crystal  space group  theory  remark  net magnetic moment μ [μB per atom]
monoclinic RaSrSi2N4  No. 14  r2SCAN+rVV10  -  0.00
tetragonal SrIr4Al2Si2  No. 129  DFT (r2SCAN)  -  0.00
orthorhombic Ba2LuH3O2  No. 66  DFT (r2SCAN)  -  0.00
orthorhombic CoNi3Ge2Si2  No. 31  DFT (r2SCAN)  -  0.00
tetragonal Co2IrPd6Pt  No. 123  DFT (r2SCAN)  -  0.76
monoclinic Li4Sr2CaGe2N6  No. 8  DFT (r2SCAN)  -  0.00
tetragonal RaAc7Sb5Te2Se  No. 123  r2SCAN+rVV10  -  0.00
monoclinic Sr3IrO6  No. 14  r2SCAN+rVV10  -  0.00
CuMoO4-III  -  r2SCAN+U+rVV10  -  0.00
cubic BaPb3S4  No. 221  r2SCAN+rVV10  -  0.00
Gd4VO4Se4  C2/m  DFT (r2SCAN)  the magnetic order is undecided  0.08
Ge6Si6PoS23  P1  r2SCANh  -  0.00
CaGaB3O7  Cmme  hybrid DFT (HSE06)  -  0.00
orthorhombic La2BiO2  No. 67  DFT (r2SCAN)  -  0.00
orthorhombic Ga2Al7  No. 71  DFT (r2SCAN)  -  0.00
Mn5Ge  Cmmm  DFT (r2SCAN)  the magnetic order is undecided  0.40
tetragonal NbPd2  No. 139  DFT (r2SCAN)  -  0.00
tetragonal LiAlGeTe4  No. 82  DFT (r2SCAN)  -  0.00
monoclinic Sc7CrO12  No. 15  hybrid DFT (HSE06)  the magnetic order is undecided  0.15
tetragonal Gd3LuPa4O16  No. 115  DFT (r2SCAN)  the magnetic order is undecided  0.29
orthorhombic LiIn2AsTeSe  No. 44  r2SCAN+rVV10  -  0.00
RbAg2Se2  P-3m1  DFT (r2SCAN)  -  0.00
triclinic Ag5InGa24Se40  No. 1  r2SCAN+rVV10  -  0.00
hexagonal Sr2PtGa3  No. 187  DFT (r2SCAN)  -  0.00